Relaxed structures from a DFT study of Fe on In's site at the coherent twin boundary on (111) in InP (F-43m); a rotation twin

They can include metastable forms, forms that only their symmetry keeps from distorting, and reference structures, such as a clean host or a free molecule. Many lattices were held, and may come from another functional. Learned potentials proposed many of the starting structures, and made any amorphous part.

A periodic cell with the fault and a point defect at one site (1 Fe, 119 In and 120 P atoms, net moment 5 μB), relaxed in r2SCAN:
240
Lattice="12.6145 -7.283 0 0 14.566 0 0 0 34.3467" pbc="T T T"
In 6.308 -3.641 -0.003
In 8.41 0 0.003
In 6.308 3.642 -0.002
In 0.001 7.283 -0.003
In 4.206 7.283 0.003
P 6.308 -3.642 2.575
P 10.512 -3.642 2.572
P 0 -0.001 2.572
P 4.205 0 2.572
P 8.41 0 2.581
P 2.102 3.641 2.572
P 6.307 3.641 2.575
P 10.512 3.641 2.572
P 0 7.283 2.575
P 4.205 7.282 2.581
P 8.409 7.283 2.572
P 2.102 10.924 2.572
In 8.411 -4.856 3.434
In 2.102 -1.214 3.431
In 6.305 -1.215 3.437
In 10.514 -1.216 3.437
In 0 2.427 3.431
In 4.204 2.427 3.434
In 8.41 2.43 3.437
In 2.1 6.067 3.437
In 6.31 6.067 3.437
In 10.512 6.069 3.431
In 0 9.711 3.434
In 4.205 9.713 3.437
P 6.3 -1.216 6.014
P 10.516 -1.22 6.014
P -0.001 2.424 6.007
P 4.203 2.426 6.009
P 8.411 2.433 6.014
P 2.097 6.063 6.014
P 6.313 6.066 6.014
P 10.513 6.069 6.007
P -0.001 9.711 6.01
P 4.202 9.715 6.014
P 8.41 9.709 6.01
P 2.099 13.352 6.007
In 8.407 -2.428 6.87
In 2.099 1.212 6.874
In 6.308 1.214 6.87
In 10.512 1.211 6.871
In -0.001 4.842 6.888
In 4.206 4.855 6.87
In 8.419 4.86 6.888
In 2.101 8.494 6.87
In 6.305 8.497 6.87
In 10.514 8.494 6.874
In -0.001 12.14 6.874
In 4.194 12.143 6.888
P 12.613 -2.456 9.476
P 8.403 -2.428 9.451
P 2.1 1.212 9.456
P 6.31 1.216 9.451
P 10.512 1.207 9.452
P 4.209 4.855 9.451
P 8.431 4.867 9.477
P 12.613 4.855 9.456
P 2.099 8.49 9.451
P 6.302 8.499 9.452
P 10.511 8.495 9.457
P 4.181 12.149 9.476
In 6.3 -1.213 10.308
In 10.511 -1.222 10.308
In 4.204 2.427 10.305
In 8.413 2.429 10.308
In 12.613 2.425 10.305
In 2.1 6.061 10.308
In 6.311 6.07 10.308
In 4.198 9.712 10.308
In 8.407 9.71 10.305
In 12.613 -4.886 10.355
In 10.536 6.082 10.355
In 2.076 13.365 10.354
P 6.283 -1.206 12.882
P 10.515 -1.242 12.882
P -0.001 2.238 12.945
P 4.202 2.425 12.877
P 8.429 2.442 12.882
P 12.613 2.428 12.877
P 2.097 6.042 12.882
P 6.331 6.077 12.882
P 10.673 6.161 12.945
P 4.184 9.725 12.882
P 8.411 9.708 12.877
P 1.944 13.441 12.943
In 10.542 -3.687 13.728
In 4.153 -0.006 13.728
In 8.409 -0.002 13.73
In 12.613 -0.004 13.73
In 2.071 3.596 13.728
In 6.309 3.642 13.73
In 10.533 3.688 13.728
In 4.204 7.281 13.73
In 8.461 7.277 13.728
In 6.304 10.924 13.73
In 2.079 10.969 13.728
Fe 0.004 14.56 13.731
P 0 -0.001 16.104
P 10.516 -3.647 16.301
P 4.197 -0.003 16.302
P 8.408 -0.001 16.304
P 12.613 0 16.304
P 2.096 3.636 16.301
P 6.305 3.64 16.304
P 10.512 3.648 16.302
P 4.203 7.282 16.304
P 8.415 7.28 16.302
P 2.1 10.931 16.302
P 6.307 10.923 16.304
In 2.069 1.194 17.117
In 12.613 4.892 17.117
In 10.544 8.477 17.117
In 8.412 -2.432 17.156
In 12.613 -2.428 17.162
In 6.301 1.212 17.157
In 10.512 1.218 17.157
In 4.2 4.851 17.157
In 8.408 4.854 17.162
In 2.1 8.501 17.157
In 6.311 8.494 17.156
In 4.204 12.137 17.162
P 10.525 -6.076 19.702
P 4.205 -2.428 19.737
P 8.413 -2.428 19.732
P 2.089 1.206 19.702
P 6.304 1.211 19.732
P 10.51 1.218 19.732
P -0.001 4.856 19.737
P 4.201 4.855 19.732
P 8.409 4.855 19.737
P 2.103 8.501 19.732
P 6.309 8.494 19.732
P 0 12.154 19.702
In 8.421 -4.862 20.574
In 2.099 -1.212 20.585
In 6.309 -1.216 20.592
In 10.513 -1.21 20.592
In 0 2.425 20.585
In 4.193 2.421 20.574
In 8.406 2.428 20.592
In 2.1 6.072 20.592
In 6.305 6.067 20.592
In 10.514 6.071 20.585
In -0.001 9.724 20.574
In 4.208 9.711 20.592
P 8.416 -4.858 23.154
P 2.102 -1.212 23.161
P 6.309 -1.213 23.167
P 10.513 -1.211 23.167
P 0 2.427 23.161
P 4.199 2.425 23.154
P 8.409 2.428 23.167
P 2.103 6.072 23.167
P 6.306 6.07 23.167
P 10.514 6.071 23.161
P 0 9.718 23.154
P 4.207 9.711 23.167
In 6.313 -3.643 24.024
In 10.513 -3.641 24.027
In 0 0.001 24.029
In 4.204 0 24.027
In 8.41 0.001 24.032
In 2.102 3.642 24.027
In 6.302 3.64 24.024
In 10.512 3.644 24.027
In 0 7.29 24.024
In 4.205 7.284 24.032
In 8.411 7.284 24.027
In 2.103 10.927 24.027
P 6.31 -3.641 26.608
P 10.513 -3.64 26.61
P 0.001 0.002 26.611
P 4.206 0.001 26.61
P 8.411 0.002 26.614
P 2.104 3.643 26.61
P 6.306 3.642 26.609
P 10.513 3.643 26.61
P 0.001 7.287 26.609
P 4.206 7.285 26.614
P 8.411 7.285 26.61
P 2.103 10.926 26.61
In 8.411 -4.854 27.471
In 2.104 -1.212 27.47
In 6.308 -1.213 27.469
In 10.515 -1.212 27.469
In 0.001 2.43 27.47
In 4.205 2.429 27.471
In 8.41 2.43 27.469
In 2.102 6.071 27.469
In 6.309 6.07 27.469
In 10.513 6.071 27.47
In 0.001 9.713 27.471
In 4.207 9.713 27.469
P 8.41 -4.854 30.047
P 2.104 -1.213 30.046
P 6.308 -1.213 30.046
P 10.513 -1.213 30.046
P 0.001 2.429 30.046
P 4.206 2.429 30.048
P 8.411 2.429 30.046
P 2.103 6.07 30.046
P 6.309 6.07 30.046
P 10.513 6.07 30.046
P 0.001 9.711 30.047
P 4.206 9.712 30.046
In 10.513 -6.068 30.906
In 4.206 -2.427 30.907
In 8.411 -2.426 30.907
In 2.104 1.215 30.906
In 6.309 1.215 30.907
In 10.513 1.214 30.907
In 0.001 4.856 30.907
In 4.206 4.857 30.907
In 8.411 4.856 30.907
In 2.104 8.497 30.907
In 6.308 8.498 30.907
In 0.001 12.139 30.906
P 10.513 -6.069 33.483
P 4.206 -2.427 33.483
P 8.41 -2.426 33.484
P 2.103 1.214 33.483
P 6.309 1.214 33.484
P 10.512 1.213 33.484
P 0.001 4.856 33.483
P 4.206 4.857 33.484
P 8.41 4.856 33.483
P 2.104 8.496 33.484
P 6.307 8.497 33.484
P 0.001 12.138 33.483
In 10.513 -3.641 34.342
In 0.001 0 34.342
In 4.206 0.001 34.342
In 2.104 3.642 34.342
In 10.513 3.642 34.342
In 8.41 7.283 34.342
In 2.103 10.924 34.342

A periodic cell with the fault and a point defect at one site (1 Fe, 119 In and 120 P atoms, net moment 5 μB), relaxed in r2SCAN:
240
Lattice="12.6145 -7.283 0 0 14.566 0 0 0 34.3467" pbc="T T T"
In 6.311 -3.642 -0.001
In 10.524 -3.648 0.018
In 0.002 0.001 0.004
In 4.203 0.001 0.005
In 8.413 -0.003 -0.001
In 2.103 3.639 0.005
In 6.296 3.635 0.018
In 10.509 3.64 -0.001
In 0.001 7.286 -0.001
In 4.205 7.287 -0.001
In 8.407 7.28 0
In 2.103 10.938 0.017
P 10.536 -3.654 2.6
P 6.315 -3.644 2.574
P 0.003 0.001 2.581
P 4.205 0 2.581
P 8.417 -0.004 2.574
P 2.104 3.64 2.581
P 6.287 3.628 2.6
P 10.508 3.639 2.574
P 0.002 7.289 2.574
P 4.206 7.289 2.574
P 8.406 7.279 2.574
P 2.104 10.949 2.599
In 8.417 -4.858 3.434
In 6.311 -1.215 3.426
In 10.519 -1.217 3.434
In 8.406 2.425 3.434
In 2.104 6.071 3.426
In 6.304 6.065 3.434
In 10.513 6.068 3.426
In 0.002 9.717 3.434
In 4.206 9.717 3.434
In 2.104 -1.187 3.48
In 0.026 2.414 3.481
In 4.182 2.413 3.481
P 8.438 -4.867 6.008
P 6.311 -1.215 5.998
P 10.537 -1.231 6.008
P 8.387 2.416 6.008
P 2.105 6.07 5.998
P 6.288 6.052 6.008
P 10.514 6.068 5.998
P 0.006 9.738 6.008
P 4.204 9.737 6.007
P 2.105 -1.028 6.069
P 0.166 2.333 6.07
P 4.045 2.333 6.07
In 10.568 -6.07 6.857
In 4.181 -2.382 6.857
In 8.417 -2.43 6.859
Fe 2.106 1.212 6.87
In 6.257 1.213 6.857
In 10.515 1.213 6.861
In 0.03 4.808 6.857
In 4.181 4.808 6.857
In 8.408 4.852 6.859
In 2.105 8.501 6.859
In 6.31 8.496 6.861
In 0.029 12.184 6.857
P 2.105 1.213 9.243
P 10.521 -6.069 9.437
P 4.203 -2.423 9.437
P 8.411 -2.427 9.44
P 6.303 1.214 9.437
P 10.515 1.213 9.44
P 0.005 4.849 9.437
P 4.205 4.849 9.437
P 8.414 4.856 9.44
P 2.105 8.494 9.44
P 6.31 8.496 9.44
P 0.007 12.143 9.437
In 8.416 -4.856 10.291
In 2.105 -1.178 10.257
In 6.306 -1.213 10.293
In 10.516 -1.218 10.291
In 0.034 2.409 10.257
In 4.175 2.409 10.256
In 8.408 2.427 10.291
In 2.105 6.065 10.293
In 6.307 6.065 10.291
In 10.517 6.07 10.293
In 0.004 9.713 10.291
In 4.205 9.713 10.292
P 2.104 -1.199 12.84
P 0.015 2.42 12.84
P 4.193 2.42 12.839
P 8.413 -4.858 12.866
P 6.309 -1.214 12.868
P 10.517 -1.215 12.866
P 8.409 2.425 12.866
P 2.104 6.069 12.868
P 6.305 6.068 12.866
P 10.513 6.069 12.868
P 0 9.714 12.866
P 4.207 9.714 12.866
In 6.311 -3.642 13.725
In 10.524 -3.648 13.708
In 0.003 0.001 13.721
In 4.204 0.001 13.721
In 8.412 -0.003 13.725
In 2.104 3.639 13.721
In 6.298 3.635 13.708
In 10.51 3.641 13.725
In 0.003 7.285 13.725
In 4.204 7.285 13.725
In 8.409 7.28 13.725
In 2.103 10.937 13.708
P 6.308 -3.642 16.301
P 10.517 -3.644 16.288
P 0.001 0.001 16.297
P 4.204 0.001 16.297
P 8.41 -0.001 16.301
P 2.102 3.641 16.297
P 6.302 3.639 16.288
P 10.51 3.641 16.301
P 0 7.285 16.301
P 4.204 7.285 16.301
P 8.408 7.282 16.301
P 2.102 10.931 16.288
In 10.512 -6.069 17.157
In 4.204 -2.427 17.157
In 8.414 -2.43 17.155
In 2.102 1.214 17.159
In 6.306 1.214 17.157
In 10.512 1.214 17.161
In 0 4.855 17.157
In 4.204 4.855 17.157
In 8.404 4.852 17.155
In 2.102 8.503 17.155
In 6.307 8.497 17.161
In -0.001 12.139 17.157
P 10.511 -6.068 19.734
P 4.203 -2.427 19.734
P 8.411 -2.428 19.733
P 12.613 -2.428 19.734
P 2.101 1.214 19.736
P 6.305 1.214 19.734
P 10.51 1.214 19.737
P 4.203 4.856 19.734
P 8.406 4.855 19.733
P 2.101 8.5 19.733
P 6.306 8.497 19.737
P -0.001 12.139 19.734
In 8.409 -4.855 20.596
In 12.613 -4.855 20.596
In 2.101 -1.213 20.596
In 6.307 -1.214 20.592
In 10.511 -1.214 20.596
In 4.203 2.428 20.596
In 8.407 2.428 20.595
In 12.613 2.429 20.596
In 2.101 6.071 20.592
In 6.305 6.069 20.595
In 10.509 6.069 20.592
In 4.203 9.712 20.596
P 8.408 -4.855 23.172
P 12.613 -4.855 23.172
P 2.1 -1.213 23.172
P 6.306 -1.214 23.169
P 10.51 -1.213 23.172
P 4.202 2.428 23.172
P 8.407 2.428 23.171
P 12.612 2.428 23.172
P 2.1 6.07 23.169
P 6.305 6.07 23.171
P 10.509 6.069 23.169
P 4.203 9.711 23.171
In 6.305 -3.641 24.036
In 10.51 -3.641 24.035
In 4.204 0 24.036
In 8.407 0 24.036
In 12.613 0 24.036
In 2.1 3.643 24.036
In 6.305 3.642 24.035
In 10.51 3.642 24.035
In 4.202 7.283 24.035
In 8.408 7.283 24.036
In 12.611 7.283 24.036
In 2.1 10.925 24.035
P 6.306 -3.641 26.619
P 10.511 -3.641 26.618
P 4.204 0 26.619
P 8.408 0 26.619
P 12.613 0 26.619
P 2.101 3.643 26.619
P 6.305 3.642 26.618
P 10.51 3.642 26.619
P 4.203 7.283 26.619
P 8.408 7.283 26.619
P 12.611 7.283 26.619
P 2.101 10.925 26.618
In 8.409 -4.855 27.477
In 12.613 -4.855 27.477
In 2.101 -1.213 27.477
In 6.307 -1.214 27.48
In 10.511 -1.214 27.477
In 4.203 2.428 27.477
In 8.408 2.428 27.477
In 12.613 2.429 27.476
In 2.101 6.071 27.48
In 6.305 6.069 27.477
In 10.509 6.069 27.48
In 4.203 9.712 27.477
P 8.41 -4.856 30.052
P 2.101 -1.214 30.053
P 6.309 -1.215 30.057
P 10.512 -1.215 30.052
P -0.001 2.428 30.053
P 4.204 2.428 30.053
P 8.407 2.427 30.052
P 2.101 6.072 30.058
P 6.305 6.068 30.052
P 10.508 6.068 30.058
P -0.001 9.712 30.052
P 4.204 9.712 30.052
In 10.512 -6.069 30.914
In 4.204 -2.427 30.914
In 8.413 -2.43 30.917
In 2.102 1.214 30.912
In 6.306 1.214 30.915
In 10.511 1.214 30.909
In 0 4.855 30.914
In 4.204 4.855 30.915
In 8.405 4.853 30.918
In 2.102 8.502 30.917
In 6.307 8.497 30.909
In -0.001 12.139 30.914
P 4.207 -2.426 33.492
P 8.42 -2.434 33.496
P 2.103 1.214 33.488
P 6.307 1.212 33.492
P 10.512 1.214 33.484
P 8.4 4.849 33.496
P 0.002 4.856 33.492
P 4.203 4.856 33.492
P 12.613 4.856 33.492
P 2.103 8.509 33.495
P 6.308 8.497 33.484
P 10.512 8.495 33.492

A periodic cell with the fault and a point defect at one site (1 Fe, 119 In and 120 P atoms, net moment 5 μB), relaxed in r2SCAN:
240
Lattice="12.6145 -7.283 0 0 14.566 0 0 0 34.3467" pbc="T T T"
In 6.309 -3.639 0.004
In 10.515 -3.644 0.005
In 0.001 -0.001 0
In 8.41 -0.001 0
In 10.511 3.639 0.005
In 0.003 7.282 0.004
In 4.206 7.282 0.001
In 8.408 7.282 0.005
In 2.103 10.927 0.005
P 6.309 -3.635 2.582
P 10.517 -3.646 2.582
P -0.001 -0.001 2.577
P 4.205 -0.002 2.572
P 8.411 -0.001 2.577
P 2.101 3.642 2.572
P 6.309 3.642 2.572
P 10.507 3.637 2.583
P 0.007 7.281 2.582
P 4.205 7.284 2.577
P 8.403 7.281 2.583
P 2.101 10.931 2.583
In 8.41 -4.855 3.437
In 2.103 -1.205 3.445
In 6.307 -1.205 3.445
In 10.515 -1.215 3.434
In 0.008 2.423 3.445
In 4.205 2.428 3.42
In 8.402 2.424 3.445
In 2.11 6.065 3.445
In 6.3 6.065 3.445
In 10.51 6.068 3.434
In 0 9.711 3.437
In 4.205 9.713 3.434
P 8.409 -4.855 6.012
P 2.104 -1.197 6.024
P 6.306 -1.197 6.024
P 10.513 -1.214 6.007
P 0.014 2.421 6.024
P 4.204 2.428 5.988
P 8.395 2.421 6.024
P 2.115 6.06 6.024
P 6.293 6.06 6.024
P 10.511 6.069 6.007
P 0 9.711 6.013
P 4.205 9.712 6.007
In 10.516 -6.068 6.87
In 4.205 -2.426 6.869
In 8.408 -2.424 6.87
In 2.126 1.229 6.914
In 6.282 1.229 6.914
In 10.508 1.215 6.871
In 4.204 4.827 6.915
In 0.001 4.855 6.869
In 8.409 4.855 6.869
In 2.104 8.494 6.87
In 6.305 8.494 6.87
In 0.002 12.142 6.87
P 4.205 -2.425 9.448
P 0.002 4.855 9.448
P 8.407 4.855 9.448
P 10.535 -6.061 9.451
P 8.391 -2.41 9.45
P 10.488 1.222 9.451
P 2.259 1.305 9.51
P 6.148 1.306 9.51
P 4.204 4.669 9.511
P 2.108 8.473 9.451
P 6.301 8.472 9.451
P 0.018 12.156 9.451
In 8.409 -4.855 10.296
In 2.123 -1.167 10.295
In 6.286 -1.166 10.294
In 10.51 -1.213 10.3
In 0.05 2.423 10.294
Fe 4.203 2.424 10.296
In 8.357 2.423 10.294
In 2.133 6.028 10.294
In 6.276 6.027 10.294
In 10.513 6.071 10.3
In 0 9.711 10.297
In 4.204 9.71 10.3
P 4.204 2.428 12.669
P 8.409 -4.855 12.869
P 2.103 -1.205 12.868
P 6.306 -1.206 12.867
P 10.513 -1.214 12.873
P 0.006 2.426 12.868
P 8.402 2.425 12.868
P 2.108 6.065 12.867
P 6.3 6.065 12.868
P 10.51 6.069 12.873
P 0 9.712 12.87
P 4.204 9.713 12.873
In 6.306 -3.635 13.723
In 10.516 -3.643 13.723
In -0.001 0.001 13.728
In 4.204 0.039 13.683
In 8.409 0.001 13.729
In 2.135 3.623 13.683
In 6.274 3.623 13.682
In 10.506 3.64 13.723
In 0.004 7.281 13.723
In 4.204 7.284 13.729
In 8.404 7.28 13.723
In 2.102 10.931 13.723
P 6.308 -3.637 16.298
P 10.514 -3.644 16.298
P -0.001 0 16.303
P 4.205 0.017 16.268
P 8.41 0 16.303
P 2.116 3.635 16.268
P 6.293 3.635 16.268
P 10.509 3.639 16.298
P 0.004 7.283 16.298
P 4.204 7.285 16.303
P 8.405 7.283 16.298
P 2.101 10.929 16.299
In 4.205 -2.413 17.14
In 0.011 4.849 17.14
In 8.397 4.849 17.14
In 8.413 -2.427 17.159
In 2.105 1.216 17.151
In 6.304 1.216 17.152
In 10.514 1.212 17.159
In 4.205 4.853 17.152
In 12.611 4.856 17.159
In 2.103 8.501 17.159
In 6.305 8.501 17.159
In 10.509 8.495 17.159
P 4.204 -2.421 19.72
P 8.411 -2.428 19.735
P 2.104 1.215 19.729
P 6.305 1.214 19.729
P 10.513 1.213 19.735
P 0.006 4.852 19.72
P 4.204 4.854 19.729
P 8.403 4.852 19.72
P 12.613 4.855 19.735
P 2.103 8.499 19.735
P 6.307 8.498 19.735
P 10.51 8.496 19.735
In 8.409 -4.856 20.595
In 2.102 -1.213 20.589
In 6.307 -1.213 20.589
In 10.518 -1.217 20.587
In 0 2.427 20.589
In 4.204 2.428 20.592
In 8.408 2.427 20.589
In 2.103 6.068 20.589
In 6.306 6.068 20.589
In 10.506 6.066 20.587
In 0 9.711 20.595
In 4.204 9.717 20.587
P 8.41 -4.856 23.17
P 2.103 -1.214 23.166
P 6.307 -1.214 23.166
P 10.515 -1.216 23.164
P 0.001 2.427 23.166
P 4.205 2.427 23.168
P 8.409 2.427 23.166
P 2.103 6.068 23.166
P 6.307 6.068 23.166
P 10.51 6.067 23.164
P 0 9.71 23.17
P 4.205 9.713 23.165
In 6.307 -3.641 24.032
In 10.513 -3.643 24.032
In 4.205 -0.001 24.032
In 8.411 -0.002 24.028
In 2.102 3.641 24.032
In 6.307 3.641 24.032
In 10.511 3.64 24.032
In 0.001 7.282 24.032
In 4.205 7.284 24.028
In 8.409 7.282 24.032
In 12.613 7.281 24.028
In 2.103 10.924 24.032
P 6.308 -3.642 26.615
P 10.513 -3.642 26.615
P 0 -0.001 26.612
P 4.206 -0.001 26.615
P 8.411 -0.001 26.612
P 2.103 3.641 26.615
P 6.308 3.641 26.615
P 10.513 3.641 26.615
P 0.001 7.282 26.615
P 4.206 7.282 26.612
P 8.41 7.282 26.615
P 2.103 10.924 26.615
In 8.411 -4.856 27.474
In 2.102 -1.215 27.474
In 6.309 -1.215 27.474
In 10.513 -1.215 27.474
In 0.001 2.426 27.474
In 4.206 2.427 27.473
In 8.411 2.426 27.474
In 2.104 6.069 27.474
In 6.308 6.069 27.474
In 10.513 6.068 27.474
In 0.001 9.71 27.474
In 4.206 9.709 27.474
P 10.512 -1.214 30.05
P 4.206 2.427 30.049
P 10.514 6.069 30.05
P 4.206 9.709 30.05
P 8.41 -4.856 30.05
P 6.309 -1.215 30.05
P 0 2.426 30.05
P 8.411 2.426 30.05
P 2.103 6.069 30.05
P 6.308 6.069 30.05
P 0.001 9.71 30.051
P 2.102 13.351 30.05
In 10.512 -6.07 30.912
In 4.206 -2.429 30.909
In 8.411 -2.429 30.912
In 2.103 1.213 30.909
In 6.308 1.213 30.909
In 10.514 1.213 30.912
In 0 4.855 30.909
In 4.206 4.855 30.909
In 8.411 4.855 30.909
In 2.103 8.497 30.912
In 6.308 8.496 30.912
In 0 12.137 30.912
P 8.412 -2.429 33.489
P 2.103 1.213 33.485
P 6.308 1.213 33.486
P 10.514 1.212 33.489
P -0.001 4.856 33.485
P 4.205 4.855 33.486
P 8.412 4.856 33.486
P 12.613 4.854 33.49
P 2.103 8.498 33.489
P 6.308 8.498 33.489
P 10.511 8.495 33.489
P 4.205 12.136 33.485
In 4.206 -0.003 34.343
In 2.101 3.642 34.343
In 6.31 3.642 34.343

A periodic cell with the fault and a point defect at one site (1 Fe, 119 In and 120 P atoms, net moment 5 μB), relaxed in r2SCAN:
240
Lattice="12.6145 -7.283 0 0 14.566 0 0 0 34.3467" pbc="T T T"
In 6.308 -3.634 0
In 10.518 -3.643 0
In 4.206 0.031 0.047
In 2.129 3.629 0.047
In 6.284 3.629 0.047
In 10.508 3.64 0
In 0.006 7.281 -0.001
In 8.405 7.281 0
In 2.104 10.933 0
P 6.304 -3.613 2.574
P 10.537 -3.649 2.574
P 0.002 0.003 2.567
P 8.408 0.003 2.567
P 4.205 0.19 2.638
P 2.265 3.55 2.637
P 6.147 3.55 2.638
P 10.488 3.633 2.575
P 0.021 7.269 2.574
P 4.205 7.283 2.567
P 8.389 7.269 2.575
P 2.107 10.953 2.575
In 8.41 -4.853 3.424
In 2.133 -1.168 3.419
In 6.277 -1.168 3.42
In 10.515 -1.213 3.42
In 0.053 2.434 3.419
Fe 4.206 2.431 3.428
In 8.358 2.433 3.42
In 2.126 6.024 3.42
In 6.285 6.024 3.42
In 10.51 6.07 3.42
In 0.001 9.713 3.424
In 4.206 9.715 3.42
P 4.205 2.429 5.8
P 8.409 -4.855 5.997
P 2.107 -1.208 5.992
P 6.302 -1.208 5.993
P 10.511 -1.213 5.994
P 0.006 2.43 5.992
P 8.404 2.43 5.993
P 2.104 6.063 5.993
P 6.306 6.064 5.993
P 10.513 6.07 5.994
P 0 9.711 5.997
P 4.204 9.711 5.994
In 2.134 1.233 6.815
In 6.276 1.233 6.815
In 4.205 4.819 6.815
In 10.517 -6.068 6.853
In 4.205 -2.427 6.854
In 8.407 -2.423 6.853
In 10.507 1.214 6.853
In 0 4.856 6.854
In 8.41 4.856 6.854
In 2.105 8.493 6.853
In 6.305 8.493 6.853
In 0.003 12.143 6.853
P 10.514 -6.069 9.435
P 8.407 -2.427 9.435
P 12.611 -2.427 9.435
P 2.115 1.221 9.406
P 6.294 1.22 9.407
P 10.509 1.214 9.435
P 4.204 4.84 9.407
P 8.411 4.856 9.435
P 2.102 8.494 9.435
P 6.306 8.493 9.435
P 0.002 12.139 9.435
P 4.204 12.135 9.435
In 8.409 -4.856 10.291
In 2.105 -1.206 10.28
In 6.303 -1.206 10.28
In 10.509 -1.213 10.293
In 0.008 2.425 10.28
In 4.204 2.427 10.299
In 8.4 2.425 10.28
In 2.107 6.061 10.28
In 6.301 6.061 10.28
In 10.513 6.07 10.293
In -0.001 9.71 10.291
In 4.204 9.707 10.293
P 2.102 -1.211 12.858
P 6.307 -1.211 12.859
P 10.512 -1.215 12.868
P 0.003 2.424 12.858
P 4.204 2.426 12.871
P 8.406 2.424 12.858
P 2.105 6.066 12.858
P 6.303 6.066 12.858
P 10.511 6.068 12.868
P -0.001 9.709 12.866
P 4.204 9.71 12.868
P 8.409 9.709 12.866
In 6.307 -3.639 13.722
In 10.515 -3.645 13.721
In 0 -0.001 13.725
In 4.204 -0.003 13.726
In 8.408 -0.001 13.725
In 2.1 3.641 13.726
In 6.308 3.641 13.726
In 10.508 3.638 13.722
In 0.003 7.28 13.722
In 4.204 7.281 13.725
In 8.405 7.279 13.722
In 2.101 10.927 13.721
P 6.307 -3.641 16.299
P 10.513 -3.644 16.299
P 4.205 -0.002 16.303
P 8.409 -0.001 16.302
P 2.102 3.64 16.303
P 6.307 3.64 16.302
P 10.51 3.639 16.299
P 0.001 7.281 16.299
P 4.205 7.281 16.302
P 8.408 7.281 16.299
P 2.102 10.925 16.299
P 0 14.565 16.301
In 8.41 -2.43 17.16
In 2.102 1.212 17.163
In 6.307 1.212 17.162
In 10.513 1.212 17.161
In -0.001 4.854 17.163
In 4.204 4.854 17.162
In 8.409 4.854 17.163
In 2.102 8.496 17.16
In 6.307 8.497 17.16
In 10.511 8.495 17.16
In -0.001 12.136 17.16
In 4.205 12.136 17.163
P 10.512 -6.07 19.738
P 4.205 -2.429 19.74
P 8.41 -2.429 19.738
P 2.103 1.213 19.739
P 6.307 1.213 19.739
P 10.512 1.213 19.738
P 0 4.854 19.74
P 4.205 4.854 19.739
P 8.41 4.854 19.74
P 2.102 8.496 19.738
P 6.308 8.496 19.738
P 0 12.137 19.737
In 8.41 -4.857 20.599
In 6.308 -1.215 20.599
In 10.511 -1.215 20.599
In 0 2.426 20.599
In 4.205 2.426 20.6
In 8.41 2.426 20.599
In 2.103 6.069 20.599
In 6.307 6.069 20.599
In 10.512 6.068 20.599
In 0 9.71 20.599
In 4.205 9.709 20.599
In 2.102 13.351 20.599
P 8.41 -4.856 23.175
P 2.102 -1.214 23.176
P 6.309 -1.214 23.176
P 10.512 -1.214 23.175
P 0 2.426 23.176
P 4.205 2.427 23.176
P 8.41 2.425 23.176
P 2.104 6.069 23.176
P 6.306 6.069 23.176
P 10.513 6.069 23.175
P 0 9.71 23.175
P 4.205 9.71 23.175
In 6.307 -3.642 24.039
In 10.513 -3.642 24.039
In 4.205 -0.001 24.039
In 8.411 -0.001 24.044
In 2.102 3.641 24.039
In 6.308 3.641 24.039
In 10.511 3.641 24.039
In 0 7.282 24.039
In 4.205 7.284 24.044
In 8.41 7.282 24.039
In 2.103 10.924 24.039
In -0.001 14.565 24.043
P 6.308 -3.64 26.622
P 10.514 -3.642 26.622
P 4.205 0 26.622
P 8.413 -0.001 26.628
P 2.103 3.641 26.622
P 6.308 3.642 26.622
P 10.512 3.641 26.622
P 0.002 7.282 26.621
P 4.205 7.286 26.628
P 8.41 7.282 26.622
P 12.612 7.281 26.627
P 2.103 10.925 26.622
In 8.41 -4.855 27.477
In 2.103 -1.213 27.482
In 6.308 -1.214 27.482
In 10.517 -1.216 27.486
In 0.001 2.427 27.482
In 4.206 2.428 27.479
In 8.41 2.428 27.482
In 2.103 6.069 27.482
In 6.308 6.069 27.482
In 10.509 6.067 27.486
In 0.001 9.711 27.477
In 4.206 9.716 27.486
P 8.41 -4.855 30.052
P 2.102 -1.212 30.059
P 6.309 -1.212 30.059
P 10.523 -1.219 30.063
P 0.001 2.426 30.059
P 4.206 2.429 30.054
P 8.41 2.427 30.059
P 2.105 6.07 30.059
P 6.306 6.071 30.059
P 10.503 6.064 30.063
P 0.001 9.711 30.052
P 4.205 9.723 30.063
In 4.206 -2.414 30.932
In 8.414 -2.428 30.913
In 2.106 1.216 30.917
In 6.306 1.216 30.918
In 10.515 1.212 30.913
In 0.012 4.849 30.931
In 8.399 4.85 30.931
In 4.206 4.854 30.918
In 12.612 4.855 30.913
In 2.104 8.501 30.913
In 6.307 8.501 30.913
In 10.51 8.495 30.913
P 4.205 -2.4 33.514
P 8.416 -2.428 33.487
P 2.104 1.216 33.494
P 6.307 1.217 33.494
P 10.517 1.212 33.487
P 0.023 4.844 33.513
P 8.389 4.844 33.513
P 4.206 4.855 33.494
P 12.61 4.855 33.487
P 2.104 8.504 33.487
P 6.307 8.504 33.487
P 10.508 8.495 33.487
In 0 0.001 34.341
In 8.411 0.001 34.341
In 4.206 7.286 34.341
